{"compound": "BaMgAu2Ga", "space_group": "I-4m2", "system": "neutral Au vacancy (V_Au), 25-atom cell, μ_i = μ_i(pure element)", "method": "r2SCAN", "formation enthalpy [eV]": 1.50}
{"compound": "PtCu", "space_group": "I41/amd", "system": "(001) surface, 9.5 Å film", "method": "r2SCAN", "D(E) averaged from about 0.2 eV below to about 0.2 eV above E_F [states/eV per atom]": 1.151}
{"compound": "CdZn4S3Se2(100) slab", "space_group": "I-4m2", "system": "thickness t = 7.8 Å", "method": "vdW-DF2", "theoretical E_g (direct) [eV]": 1.423}
{"compound": "CoNiGeSi", "space_group": "Pmm2", "method": "PET-OMat-S (machine-learned potential)", "remark": "doubtful: it relaxed to a cell whose proportions differ from the given one's by over 8%; without LO-TO splitting", "top zone-centre optical mode [cm-1]": 342}
{"compound": "Fe5Al4Si(110) slab", "space_group": "P4/mmm", "system": "thickness t = 6.0 Å", "method": "SevenNet-0 (machine-learned potential)", "specific surface energy [J m-2]": 1.78}
{"compound": "NaNbRhIn", "space_group": "F-43m", "method": "HSE06", "theoretical bandgap energy [eV]": 1.09}
{"compound": "YMn2Ga4(101) slab", "space_group": "I4/mmm", "system": "thickness t = 4.0 Å", "method": "r2SCAN+rVV10", "E_vac − E_F [eV]": 4.64}
{"compound": "Co5Ga4Al(110) slab", "space_group": "P4/mmm", "system": "thickness t = 8.0 Å", "method": "HSE06", "remark": "doubtful: it includes the strain energy of another functional's geometry", "specific surface energy [J m-2]": 1.91}
{"compound": "InGa3Al3N7", "space_group": "R3m", "system": "neutral N vacancy (V_N) (site 2 of 7), 42-atom cell, μ_i = μ_i(pure element)", "method": "r2SCAN", "formation enthalpy [eV]": 3.44}
{"compound": "Cs5KS6", "space_group": "Amm2", "method": "TPSS", "conduction-band effective mass [m0]": 0.60}
{"compound": "Co6Mg3AlSi2", "space_group": "Immm", "method": "SevenNet-l3i5 (machine-learned potential)", "volume per atom [Å^3/atom]": 11.9}
{"compound": "HgPF6Br", "space_group": "P1", "system": "freestanding sheet, 2-layer", "method": "r2SCAN+D3(BJ)", "conduction-band effective mass [m0]": 0.48}
{"compound": "K2MgSnTe4", "space_group": "I-42m", "system": "Sr substituting for K, 1 in 8", "method": "TASK", "theoretical largest energy gap near the Fermi level [eV]": 1.477, "theoretical energy of the lowest unoccupied state relative to the highest occupied state [eV]": 0.000}
{"compound": "In3GaTe2S2", "space_group": "Pm", "method": "PET-OMAD-S+D3(BJ) (machine-learned potential)", "bulk modulus [GPa]": 35}
{"compound": "CaFeSn3", "space_group": "I4mm", "method": "PBEsol", "S-wave velocity of the polycrystalline material [km s⁻¹]": 1.661, "Debye temperature from elastic constants [K]": 194.6}
{"compound": "Nb2Pd4InGa", "space_group": "Pmmm", "system": "Zn on the Pd site (Zn_Pd), 1/16 substitution", "method": "MACE-MPA-0 (machine-learned potential)", "ΔE_sub [eV]": 0.78}
{"compound": "Sc2Co3In", "space_group": "P63/mmc", "method": "r2SCAN", "remark": "doubtful", "C44 [GPa]": 12.67, "max. Γ phonon freq. (computed cell) [cm-1]": 284.6, "Poisson's ratio from the Hill-averaged bulk and shear moduli": 0.368, "longitudinal sound velocity v_l (polycrystalline) [km s⁻¹]": 4.850, "S-wave velocity of the polycrystalline material [km s⁻¹]": 2.215, "Debye temperature from elastic constants [K]": 295.3}
{"compound": "TiRh2Si", "space_group": "I4/mmm", "system": "neutral Ti-on-Rh antisite, 32-atom cell, from the pure elements", "method": "r2SCAN", "formation enthalpy [eV]": 0.96}
{"compound": "Cd4TeSe2S", "space_group": "Pm", "method": "r2SCAN", "conduction-band effective mass [m0]": 0.10}
{"compound": "NbV5W4(110) slab", "space_group": "P4/mmm", "system": "thickness t = 8.6 Å", "method": "PBEsol", "D(E) averaged from about 0.2 eV below to about 0.2 eV above E_F [states/eV per atom]": 1.049}
{"compound": "YAlGe", "space_group": "I4/mmm", "system": "Cd on the Al site (Cd_Al), 1/10 substitution", "method": "r2SCAN", "lattice constant a [Å]": 4.121, "c [Å]": 14.48, "mean dopant–neighbour distance over the 12 closest atoms [Å]": 2.992, "atomic volume change ΔΩ/Ω_0 [%]": 1.041}
{"compound": "Pt2In3", "space_group": "P-3m1", "system": "Al on the Pt site (Al_Pt), 1/12 substitution", "method": "r2SCAN", "remark": "doubtful", "ΔE_sub [eV]": 1.92}
{"compound": "sodium hexachloropalladate(IV)", "space_group": "R-3", "method": "rVV10", "remark": "without LO-TO splitting", "top zone-centre optical mode [cm-1]": 314}
{"compound": "Ca4Pb6As6O24BrCl", "space_group": "P-3", "method": "MACE-MPA-0 (machine-learned potential)", "volume per atom [Å^3/atom]": 16.2}